Q: What does DFT (PBEsol) give for the niobium aluminum carbide Nb3AlC2 [P63/mmc] (-0.5% [0001] uniaxial strain)?
A: The calculated band gap is 0.00 eV.

Task: estimate the PET-OMat-S (machine-learned potential) result for Si8C5Ge3 [Cm].
Answer: lowest optical phonon at the zone centre (negative if imaginary) 82.05 cm⁻¹

Q: What does optB88-vdW give for ordered Mg0.25Cd0.5Zn0.25Se [Cm]?
A: The hole mass (harmonic mean over directions) is 0.249 m_e.

Q: What does DFT (PBEsol) give for Cd5S2Se2Te [I-4m2] (-1.5% uniaxial strain along [001])?
A: The mean transverse strain is 0.615 %.

Task: estimate the vdW-DF-C09 result for the zinc copper tungsten oxide ZnCu2WO4 [P4/mmm].
Answer: density of states within about 0.2 eV of the Fermi level 0.469 states/eV per atom

Task: estimate the TPSS result for the Pt-Al compound PtAl [R-3m].
Answer: volume 14.9 Å³/atom

Task: estimate the WC result for an isolated sheet of TaAsCl (uniaxial ε = +0.8% along the shortest lattice translation) (remark: doubtful: the cells may differ in a second way, such as a distortion that only some of them made, so their differences needn't come from the stated change).
Answer: density of states within about 0.2 eV of the Fermi level 0.446 states/eV per atom

Q: What does WC give for Au (gold)?
A: The bulk modulus is 175 GPa.
In the lab, it shows a bulk modulus of 173 GPa (fcc).

Task: estimate the DFT-LDA result for the rubidium lithium lutetium chloride Rb2LiLuCl6 [R-3m] (lattice parameters set to Cs2LiLuCl6 values).
Answer: mean electron mass 0.60 m_e

Q: What does DFT (PBE) give for M'-type yttrium orthotantalate (+0.8% [100] uniaxial strain)?
A: The longest distance from O to its first shell of neighbours is 2.003 Å and the mean transverse strain is -0.270 %.

Q: What does DFT (PBEsol) give for the Ni-Cu-Al compound NiCu3Al4 [Pmmm]?
A: The volume is 12.6 Å³/atom.

Task: estimate the PBE+D3(BJ) result for MgF2 (magnesium difluoride) [P-3m1].
Answer: lowest optical phonon at the zone centre (negative if imaginary) 316.1 cm⁻¹ and mean electronic relative permittivity 1.925
Experimentally, MgF2 (rutile, P42/mnm) has an electronic permittivity of 1.9.